First-principles data

W2MoSi6 (C222), (001) surface, 19.9 Å film by DFT-PBEsol → work function 4.21 eV
(11-20) RuIr surface (#187), 9.6 Å film by rVV10 → work function 5.01 eV